Calculated properties

germanium interstitial (Ge_i) in the vicinity of the interface between HfO2/SiO2 and Si0.75Ge0.25(001) coherently strained to silicon, 0.3 Å into the Si0.75Ge0.25 from interface 4, the lower (001) face of Si0.75Ge0.25 against SiO2, bonded to 3 Ge + 2 Si at charge +2, bonded to 1 Ge + 1 H + 1 Si at charge -1, Fermi level at the VBM of Si0.75Ge0.25, against Ge by DFT-r2SCAN (remark: one site in one model; not checked against measurements) -> formation energy of the defect with charge q = +2 2.91 eV, formation energy of the defect with charge q = +1 2.69 eV
amorphous In-Ga-Zn oxide (In:Ga:Zn = 3:2:1), O atom (neighbours Ga at 1.86 Å (which has 5 O), Ga at 1.90 Å (5 O), In at 2.27 Å (6 O)), defect-free, quenched sample 8, 1 eV broadening, energy scale calibrated to ZnO's measured peak by r2SCAN with a full core hole (remark: such values missed their lab check; a learned potential made the glass) -> O K-edge onset energy (σ = 0.25 Mb) 531.78 eV, center of gravity of the O K-edge absorption from 528 to 548 eV 538.95 eV, O K-edge XAS peak position (1st of 3 peaks) 533.8 eV, photon energy of O K-edge absorption peak 2 of 3 535.7 eV, energy of the 3rd of 3 absorption maxima at the oxygen K edge 537.6 eV
reaction RhCp(CO)2* → Rh(CO)2* + (Cp)* on Rh(100) by r2SCAN+rVV10//rev-vdW-DF2 (remark: the same calculation in rev-vdW-DF2 missed its lab check; an adsorbate's ring lies on the surface, and has nearly left its metal) -> E_TS − E_IS, with the adsorbed reactant as initial state 0.31 eV
amorphous ternary oxide containing indium and gallium in a mole ratio of 2 to 1, O atom (bonded to 2 In and 2 Ga; 2.40 Å from the defect) at an O vacancy holding one H (charge -1; as H on metal; the missing O was bonded to 1 In and 2 Ga; nearest metals Ga at 1.8 Å, Ga at 2.0 Å, In at 2.4 Å, Ga at 2.8 Å and In at 3.1 Å) by DFT-r2SCAN (remark: not checked against measurements; a learned potential made the glass; it may ionize in a larger cell; metals trap two of the electrons, and in HSE06 such forms are almost never as stable as charge +1; without the cell's charged background, about 0.2 eV higher per unit of positive charge; with the core hole its sign may differ) -> initial-state chemical shift of the O 1s binding energy from its mean in the defect-free film 0.16 eV, initial-state O 1s core-level binding energy shift relative to the same atom in the defect-free structure -0.27 eV
unfunctionalized NiAl(110), ordered monolayer of the alkyne C8H6 (R-C≡CH → RCC* + ½ H2, R = phenyl), Γ = 3.46 molecules nm⁻², 2/cell by rev-vdW-DF2 (remark: this kind of calculation missed its lab check; such changes were mostly too negative) -> work function shift ΔΦ on coating -1.52 eV
α-cristobalite SiO2(101) with 4.9 F per nm², N atom (bonded to 2 C and Si, and to Si of the surface) of intact adsorbed SiMe2(NMe2)2, coverage 0.61 per nm² by r2SCAN ΔSCF on r2SCAN+rVV10 geometries (remark: its lab check passed, but had no case like this) -> BE(N 1s) relative to E_vac of the surface prior to adsorption (single-line experimental calibration) 405.66 eV
Hf0.5Zr0.5O2 + 12.5 at.% Gd (cation basis), orthorhombic Pbca, antipolar, with 3.12% of O sites empty to balance the dopant charge, lattice-matched to the polar phase's (001) plane under 0% biaxial strain, own minimum-energy orientation, cation disorder from a single Hf14Zr14Gd4O62 SQS by DFT (LDA) (remark: not checked against measurements) -> energy difference from the polar Pca2_1 film, E − E_film(Pca2_1) 1.0 meV per formula unit
HCl-mediated Al–N bond scission in the AlN model cluster Al(OH)2(H2O)-NHAl(OH)2(H2O) in water, 3 more waters included explicitly, 1 mol dm⁻³ etchant with its components already associated, proceeds directly with no adduct by PBE0-D3(BJ)/SMD//B3LYP-D4 (remark: this method missed its lab check; the metal has fewer neighbors than in many solids, so may react far more easily than its film; the metal may hold too few waters; ωB97M-V's barriers on metals are below measured ones; forms with a further bridge, which can be much lower, were left out) -> ΔG‡ at 25 °C (maximum rise in G from the reactants or any prior minimum) 58.5 kJ mol⁻¹, base-10 logarithm of the per-bond Eyring rate in s⁻¹ at 25 °C and a pre-associated etchant concentration of 1 mol L⁻¹ 2.5
amorphous ternary oxide containing gallium and zinc in a mole ratio of 2 to 1, Zn atom (bonded to 4 O; 3.92 Å from the defect) at an O vacancy (charge 0; the missing O was bonded to 2 Ga and 1 Zn; nearest metals Zn at 1.5 Å, Ga at 1.6 Å, Ga at 1.8 Å, Ga at 3.1 Å and Ga at 3.3 Å) by HSE06 on r2SCAN geometries (remark: such values missed their lab check; a learned potential made the glass) -> electric quadrupole interaction constant C_Q(⁶⁷Zn) 24.4 MHz
unfunctionalized GaN(10-10), ordered monolayer of the amine C12H27N (R-NH2 → RNH2*, R = dodecyl), Γ = 2.43 molecules nm⁻², 2/cell by rev-vdW-DF2 (remark: protons moved, so the layer isn't quite the equation's product) -> number of gauche dihedrals in the tail chains 0 per cell, average number of bonds anchoring the adsorbate to the surface 1 per molecule, mean molecule–substrate nitrogen–gallium bond distance 1.92 Å
interstitial Ag solute atom in organically modified silicate glass (SiCOH) with two methyl groups to every three Si, q = +2, E_F = E_g/2 above the VBM, average of the lowest-energy sites of all cells by HSE06 on r2SCAN geometries (remark: not checked against measurements; the glass is a bond-switching model; this method may prefer other sites) -> incorporation energy relative to an isolated Ag atom 3.39 eV
interstitial B in the coincidence interface of NiSi2(111), terminated by Si, with TiN(111), terminated by N, 1 solute per 0.88 nm², 7:12 surface unit cell match, twist angle 10.9°, TiN strain -2.8% and -2.8% by DFT-PBEsol (remark: the same calculation in r2SCAN missed its lab check; an idealized interface, with no sites tried inside the TiN; the conductor would break within itself first; the fracture surfaces are metastable) -> Rice-Wang strengthening energy per solute atom (positive = strengthening, negative = embrittling), solute remaining on the NiSi2 surface 0.92 eV
a-In–Ga–Zn–O with cation ratio In:Ga:Zn = 1:4:1, Ga atom (with a share of the trapped electrons; neighbours O at 1.92, 2.01, 2.04 and 2.11 Å; nearest metal Zn at 2.73 Å; 1.56 Å from the defect) at an O vacancy (charge 0; the missing O was bonded to 2 Ga and 1 Zn; nearest metals Ga at 1.6 Å, Zn at 1.7 Å, Ga at 2.2 Å, Ga at 2.6 Å and In at 3.3 Å) by HSE06 on r2SCAN geometries (remark: such values missed their lab check; a learned potential made the glass) -> ⁷¹Ga quadrupolar coupling constant C_Q -17.5 MHz, EFG tensor asymmetry 0.42
amorphous HfO2 with 6.7 OH per nm², S atom (in a molecule with no bond to the surface; bonded to 3 O and C) of intact adsorbed MeSO3H, coverage 0.84 per nm² by r2SCAN on r2SCAN+rVV10 geometries (remark: one small patch, and a learned potential made the glass; at best metastable, as a reacted form is lower) -> ground-state q_Bader(S) 3.18 e, Bader atomic charge q(S) in the core-hole final state, hole charge counted 2.35 e, ΔN_Bader of the adsorbate (core-hole state minus ground state, overestimates charge transfer) 0.12
reactant complex of the gas-phase protolysis WH2Cp2 + H2O2 → WH(OOH)Cp2 + H2, spin multiplicity 1 by ωB97X-D3(BJ) -> length of the W–H bond that is cleaved in the reaction 1.71 Å, Mayer bond order for the tungsten–hydrogen bond that undergoes cleavage in the reaction 0.86, length of the H–O bond that is cleaved in the reaction 0.99 Å, Mayer bond order for the hydrogen–oxygen bond that undergoes cleavage in the reaction 0.91, separation of the tungsten and oxygen atoms between which the reaction forms a bond 3.64 Å, bond order (Mayer) of the W–O bond formed on going from reactants to products 0.00
Si-doped Σ13 (510)[001] symmetric tilt grain boundary in fcc Cu, solute concentration at the boundary of 1 atom/0.98 nm² by DFT-PBEsol (remark: only its sign in r2SCAN was checked against measurements) -> solute-induced change in the work of separation per solute atom in the Rice-Wang model, lowest-energy site on either fracture surface (negative = embrittling) -0.04 eV
gaseous GeH(OMe)2, name: hydridodimethoxogermanium by G0W0@ωB97X-D3(BJ)//ωB97X-D3(BJ) (remark: not checked against measurements) -> binding energy of occupied level 7 counted down from the HOMO, degenerate levels counted once 12.2 eV, binding energy of occupied level 8 counted down from the HOMO, degenerate levels counted once 13.6 eV, binding energy of occupied level 9 counted down from the HOMO, degenerate levels counted once 14.1 eV, binding energy of occupied level 10 counted down from the HOMO, degenerate levels counted once 14.9 eV, binding energy of occupied level 11 counted down from the HOMO, degenerate levels counted once 15.4 eV, binding energy of occupied level 12 counted down from the HOMO, degenerate levels counted once 15.7 eV
Ge(110), with one H on each top Ge atom, etch step (*Ge)(*GeH)2Ge(CH3) + HF(g) → (*Ge)(*GeH)GeF(CH3) + *GeH2 (HF breaking the Ge-Ge chain bond), 1.36 nm² cell by r2SCAN+rVV10 (remark: not checked against measurements) -> pre-reaction adsorption energy (negative = favorable) -0.21 eV, product energy relative to the separated reactants 0.70 eV
hexagonal hafnium diboride (HfB2) (space group P6/mmm), Cl bound to the B vacancy, B vacancy creation plus Cl insertion beside 1 B, chemical potentials set by Cl2 gas and pure boron by r2SCAN+rVV10 on rescaled r2SCAN geometries (remark: not checked against measurements) -> E_sol (no ZPE) 8.95 eV, solution energy E_sol with r²SCAN ZPE 9.00 eV
a-In–Ga–Zn–O with cation ratio In:Ga:Zn = 4:1:1, H atom (neighbours Ga at 1.79 Å (which has 4 O), In at 1.84 Å (5 O); nearest O at 2.47 and 2.49 Å) at an O vacancy with one H 4.2 Å away (charge 0; as H on metal; the missing O was bonded to 1 In and 2 Ga; the metals nearest to the vacant site are In at 1.9 Å, Zn at 2.0 Å, In at 2.4 Å, In at 2.5 Å and Ga at 3.4 Å) by HSE06 on r2SCAN geometries (remark: a learned potential made the glass; the structure isn't a minimum in HSE06; this form is never the stable one in HSE06) -> s contribution to the local spin moment in the PAW sphere 0.002 electrons
surface reaction RuH2(PF3)3_ads → RuH(PF3)3_ads + H_ads on RuAl(110), Al/Ru termination by optB88-vdW//rev-vdW-DF2 (remark: the same calculation in rev-vdW-DF2 missed its lab check) -> E_TS − E_IS, with the adsorbed reactant as initial state 0.02 eV
Si-O hydrolysis step in acidic wet etching of low-k OSG (modeled by the Si(CH3)F2-OSiH3 cluster) with aqueous H3O⁺, with 3 extra explicit solvent waters and 1 molar etchant, a second alternative (associative) to the lowest-lying pathway found by PBE0-D3(BJ)/SMD//B3LYP-D4 (remark: this method missed its lab check; probably too high, as the hydronium must stay beside the bond) -> ΔG‡ at 25 °C (maximum rise in G from the reactants or any prior minimum) 99.4 kJ mol⁻¹
zinc monoxide (ZnO), Cu–vacancy defect pair (Cu_{Zn}–v_{O}), charge 0, spin 1/2, about Cs symmetry, nucleus: O with 4 Zn at 1.97 to 2.01 Å, 3.12 Å from the atom with the most spin by DFT-HSE06 (remark: this charge is never the stable one) -> Fermi contact hyperfine coupling a_iso of ¹⁷O -1.77 MHz, uniaxial hyperfine constant b of the oxygen-17 nucleus (A∥ = a + 2b) -1.09 MHz, Voronoi spin population of the atom 0.005 electrons, PAW-sphere p spin population of the atom 0.004 electrons
gaseous CoCp(py)⁻, doublet, anion of: (cyclopentadienyl)(pyridine)cobalt by B2GP-PLYP-D3(BJ)//ωB97X-D3(BJ) -> quartet–doublet electronic energy gap (E_Q − E_D) 0.19 eV